First-principles data

When NiRhIr2Pt2 (P2/m) is calculated with DFT-LDA, the formation enthalpy is 0.00 eV atom⁻¹.
We ran r2SCAN meta-GGA on CuGe2 (Cmcm) and found that its formation enthalpy is 0.21 eV atom⁻¹.
When Nd2IrAg (P21/m) is calculated with r2SCAN meta-GGA, the formation enthalpy is -0.56 eV atom⁻¹.
When MoZn4In7Sn4Sb16 (P-4) is calculated with r²SCAN+rVV10, the formation enthalpy is -0.05 eV atom⁻¹.
We ran HSE06 hybrid DFT on MgSnP2 (I-42d) and found that its formation enthalpy is -0.39 eV atom⁻¹.
We ran r²SCANh on La11AgTa4O28 (P2/m) and found that its formation enthalpy is -3.41 eV atom⁻¹.
We ran r²SCAN+rVV10 on BiAlO3 (I4/m) and found that its formation enthalpy is -2.35 eV atom⁻¹.
We ran r²SCAN+rVV10 on Tb19As7Se18 (P1) and found that its formation enthalpy is -2.06 eV atom⁻¹.